Computed values

formula	symmetry	case	method	remark	formation enthalpy [eV]
La₂VIr₄Si₃	P4̄m2	neutral iridium self-interstitial, 30-atom cell, μi = μi(pure element)	DFT-r2SCAN	-	2.65
Sc₃InGa₂N₆	Amm2	neutral vacant gallium site (site 2 of 2), 24-atom cell, μi = μi(pure element)	DFT-r2SCAN	-	5.10
PdV₂S₂Se₄	C2/m	neutral vacant vanadium site, 27-atom cell, μi = μi(pure element)	PET-OMat-S (machine-learned potential)	doubtful: it includes the strain energy of another functional's geometry	4.16
MgAg₃ZnGa	P2₁/m	neutral zinc on the gallium site, 36-atom cell, μi = μi(pure element)	MACE-MPA-0 (machine-learned potential)	-	0.01
Zr₈Bi	I4/mmm	neutral bismuth self-interstitial, supercell of 27 atoms, under zirconium-rich conditions	DFT-PBEsol	-	4.85
Sn₂GeS₃Se₃	P3m1	neutral tin self-interstitial, 36-atom cell, μi = μi(pure element)	r2SCAN+D3(BJ)-ATM+SOC	doubtful: it includes the strain energy of another functional's geometry	-0.07
PtSeTe	C2/m	neutral tellurium on the selenium site (site 2 of 2), 36-atom cell, μi = μi(pure element)	r2SCAN+D3(BJ)	-	0.01
Ga₆PAs₄Sb	Cm	neutral gallium self-interstitial, 36-atom cell, μi = μi(pure element)	DFT (LDA)	doubtful: it includes the strain energy of another functional's geometry	1.76
Bi2STeI2	-	neutral Bi vacancy (next to 3 I, 2 S and 1 Te) in a sheet, 36-atom cell, from the pure elements	r2SCAN+D4	doubtful: it includes the strain energy of another functional's geometry	2.33
SrCaIr₂Si₂	P4mm	neutral vacant calcium site, 24-atom cell, μi = μi(pure element)	optB86b-vdW	doubtful: it includes the strain energy of another functional's geometry	2.45
Na₂TlBiI₆	R3	neutral hydrogen at an interstitial site, 30-atom cell, μi = μi(pure element)	DFT-PBEsol	doubtful: it includes the strain energy of another functional's geometry	1.50
Ca₄Sb₂S	I4̄2d	neutral calcium self-interstitial, 28-atom cell, μi = μi(pure element)	MS1	doubtful: it includes the strain energy of another functional's geometry	3.73
La₂Pd₄Zn₃In	P4̄m2	neutral lanthanum on the palladium site (site 2 of 3), 30-atom cell, μi = μi(pure element)	DFT-r2SCAN	doubtful: the cell's symmetry or starting geometry may have kept it from a lower structure	2.06
InAl₃PSb₃	Pmm2	neutral vacant antimony site (site 2 of 3), 32-atom cell, μi = μi(pure element)	DFT-HSE06	doubtful: it includes the strain energy of another functional's geometry	2.50
NbTi₃Si₃Ge	Pm	neutral vacant niobium site, 32-atom cell, μi = μi(pure element)	SG4	doubtful: it includes the strain energy of another functional's geometry	1.69
La₂RuZn₃	R3̄m	neutral vacant ruthenium site, 24-atom cell, μi = μi(pure element)	DFT-r2SCAN	-	0.98
MgMn2Cl6	C2/m	neutral Cl vacancy (next to 3 Mn), 36-atom cell, from the pure elements	DFT-r2SCAN	not the ground state; doubtful: it includes the strain energy of another functional's geometry	3.90
Sr₃PdSn₃Bi₂	P31m	neutral tin on the bismuth site, 27-atom cell, μi = μi(pure element)	DFT-HSE06	doubtful: it includes the strain energy of another functional's geometry	0.33
La₂AgIn₃	P3m1	neutral indium on the silver site, 36-atom cell, μi = μi(pure element)	BEEF-vdW	doubtful: it includes the strain energy of another functional's geometry	-0.02
MgHf₄S₈	C2/m	neutral magnesium on the hafnium site (site 1 of 2), 26-atom cell, μi = μi(pure element)	DFT-r2SCAN	-	0.59
In₂PSb	P1	neutral antimony on the indium site (site 2 of 4), 32-atom cell, μi = μi(pure element)	DFT-HSE06	doubtful: it includes the strain energy of another functional's geometry	2.03
Sr2Pd3InSn4	P-4m2	neutral Sn interstitial, 30-atom cell, from the pure elements	DFT-PBEsol	doubtful	0.93
CdHgZn₂S₄	I4̄	neutral vacant mercury site, 32-atom cell, μi = μi(pure element)	DFT-PBEsol	-	2.89
SnGe₈Si₃	Cm	neutral germanium on the silicon site (next to 3 Ge and 1 Si), 24-atom cell, μi = μi(pure element)	DFT-HSE06	doubtful: it includes the strain energy of another functional's geometry	-0.03